Computed values

According to PBEsol, TaVPt6 (Cmmm) has a D(E) averaged from about 0.2 eV below to about 0.2 eV above EF of 0.617 states/eV per atom, a spin polarisation near the Fermi level of 17.66 % and a maximum atom-resolved spin moment of 0.695 μB.
According to r2SCAN, Sc2ZrIn (Pmm2) has a D(E) averaged from about 0.2 eV below to about 0.2 eV above EF of 0.741 states/eV per atom, an average Fermi velocity of 2.654 10⁵ m/s, an orientationally averaged unscreened plasma frequency of 2.793 eV and a direction-averaged ρλ of 21.53 10⁻¹⁶ Ω m².
According to HSE06, Cu2Al3 (P-3m1) (+1.2% shear strain between [11-20] and [0001]) has a D(E) averaged from about 0.2 eV below to about 0.2 eV above EF of 0.207 states/eV per atom, a strain energy Es of 0.509 meV/atom and a shearing stress of 0.732 GPa.
According to r2SCAN+SOC, Ti2Ru (P4/mmm) has a D(E) averaged from about 0.2 eV below to about 0.2 eV above EF of 0.833 states/eV per atom.
According to GAM, D022 VPd3 (I4/mmm) has a D(E) averaged from about 0.2 eV below to about 0.2 eV above EF of 1.127 states/eV per atom, an average Fermi velocity of 2.512 10⁵ m/s, a spin polarisation near the Fermi level of 44.12 % and a maximum atom-resolved spin moment of 1.896 μB.
According to MS2, CaZn2GaAl (Imm2) (on the lattice of LaZn2GaAl) has a D(E) averaged from about 0.2 eV below to about 0.2 eV above EF of 0.322 states/eV per atom.
According to PBEsol, ZrTiAg2Cu2In2 (P-4m2) (on the lattice of ZrTiPd2Cu2In2) has a D(E) averaged from about 0.2 eV below to about 0.2 eV above EF of 0.442 states/eV per atom.
According to WC, A15 Mo3Sn (Pm-3n) has a D(E) averaged from about 0.2 eV below to about 0.2 eV above EF of 0.595 states/eV per atom.
At the LDA level, Y3Al (Pm-3m) shows a D(E) averaged from about 0.2 eV below to about 0.2 eV above EF of 1.172 states/eV per atom and an average Fermi velocity of 3.057 10⁵ m/s.
According to LDA, MgPt4PdSb (P4/mmm) has a D(E) averaged from about 0.2 eV below to about 0.2 eV above EF of 0.369 states/eV per atom.
At the r2SCAN+SOC level, MoAlB MAB phase shows a D(E) averaged from about 0.2 eV below to about 0.2 eV above EF of 0.214 states/eV per atom.
According to PBEsol, ZnZr (P-3m1) has a D(E) averaged from about 0.2 eV below to about 0.2 eV above EF of 0.833 states/eV per atom, an average Fermi velocity of 3.294 10⁵ m/s, an orientationally averaged unscreened plasma frequency of 4.383 eV, an unscreened plasma energy in the basal plane of 4.669 eV, a c-axis Drude plasma frequency of 3.746 eV and a direction-averaged ρλ of 11.43 10⁻¹⁶ Ω m².
According to HSE06, W3MoC4 (P-6m2) has a D(E) averaged from about 0.2 eV below to about 0.2 eV above EF of 0.114 states/eV per atom.
At the HSE06 level, AlB2-type NbB2 (+0.8% biaxial strain in the (10-10) plane) shows a D(E) averaged from about 0.2 eV below to about 0.2 eV above EF of 0.287 states/eV per atom, an average Fermi velocity of 9.759 10⁵ m/s, a strain energy Es of 2.425 meV/atom and an avg. in-plane stress (+ = tension) of 5.272 GPa.
According to LDA, Au3Cu (Pmm2) has a D(E) averaged from about 0.2 eV below to about 0.2 eV above EF of 0.322 states/eV per atom and an average Fermi velocity of 10.71 10⁵ m/s.
According to HSE06, NbMoSi (Ima2) has a D(E) averaged from about 0.2 eV below to about 0.2 eV above EF of 0.576 states/eV per atom.
At the PBEsol level, VPt2 (Cmcm) shows a D(E) averaged from about 0.2 eV below to about 0.2 eV above EF of 0.933 states/eV per atom.
According to WC, Sc2SeTe (P63/mmc) has a D(E) averaged from about 0.2 eV below to about 0.2 eV above EF of 0.578 states/eV per atom.
At the r2SCAN-L level, RhPt2Sn (P4/mmm) shows a D(E) averaged from about 0.2 eV below to about 0.2 eV above EF of 0.694 states/eV per atom and an average Fermi velocity of 2.882 10⁵ m/s.
According to r2SCAN+SOC, NbV2C2 (R-3m) has a D(E) averaged from about 0.2 eV below to about 0.2 eV above EF of 0.494 states/eV per atom.
At the SCAN level, TiRuCN (I-4m2) shows a D(E) averaged from about 0.2 eV below to about 0.2 eV above EF of 0.641 states/eV per atom.
At the MN15-L level, TiGaSi (Cmcm) shows a D(E) averaged from about 0.2 eV below to about 0.2 eV above EF of 0.467 states/eV per atom.
According to HSE06, ScCo2Al (Fm-3m) (on the lattice of ScCo2Sn) has a D(E) averaged from about 0.2 eV below to about 0.2 eV above EF of 0.431 states/eV per atom, a spin polarisation near the Fermi level of -1.16 % and a maximum atom-resolved spin moment of 1.907 μB.
According to OFR2, rock-salt HfN (Fm-3m) (+2.4% uniaxial strain along [111]) has a D(E) averaged from about 0.2 eV below to about 0.2 eV above EF of 0.302 states/eV per atom, an average Fermi velocity of 10.66 10⁵ m/s, a strain energy Es of 6.359 meV/atom and a uniaxial stress (tension positive) of 7.583 GPa.
According to r2SCAN, RuCoNiAl3 (P4mm) (+2% biaxial strain in the (001) plane) has a D(E) averaged from about 0.2 eV below to about 0.2 eV above EF of 0.359 states/eV per atom, an orientationally averaged unscreened plasma frequency of 4.062 eV, an unscreened plasma energy in the basal plane of 4.338 eV, a c-axis Drude plasma frequency of 3.444 eV, a direction-averaged ρλ of 16.42 10⁻¹⁶ Ω m² and a basal-plane resistivity scaling figure of merit (ρ0λ) of 13.67 10⁻¹⁶ Ω m².
According to LDA, SrMgLa2 (Pmm2) (on the lattice of CaMgLa2) has a D(E) averaged from about 0.2 eV below to about 0.2 eV above EF of 1.092 states/eV per atom and an average Fermi velocity of 2.772 10⁵ m/s.
At the r2SCAN level, WCuNi2 (I-4m2) shows a D(E) averaged from about 0.2 eV below to about 0.2 eV above EF of 0.848 states/eV per atom, an average Fermi velocity of 2.329 10⁵ m/s, an orientationally averaged unscreened plasma frequency of 3.806 eV, an unscreened plasma energy in the basal plane of 4.476 eV, a c-axis Drude plasma frequency of 1.840 eV and a direction-averaged ρλ of 10.65 10⁻¹⁶ Ω m².
At the r2SCAN level, Rh5Cu (P4/mmm) (at 4 GPa) shows a D(E) averaged from about 0.2 eV below to about 0.2 eV above EF of 1.236 states/eV per atom.
At the r2SCAN level, B5N4Sb (Imm2) (on the lattice of B5N4As) shows a D(E) averaged from about 0.2 eV below to about 0.2 eV above EF of 0.099 states/eV per atom.
At the BLYP level, VIr3 (P63/mmc) shows a D(E) averaged from about 0.2 eV below to about 0.2 eV above EF of 0.427 states/eV per atom.
According to BLYP, La2TaNb3Ru4 (C222) has a D(E) averaged from about 0.2 eV below to about 0.2 eV above EF of 0.819 states/eV per atom.
At the HSE06 level, NaZr2BiTe2 (R-3m) (at 3 GPa) shows a D(E) averaged from about 0.2 eV below to about 0.2 eV above EF of 0.297 states/eV per atom.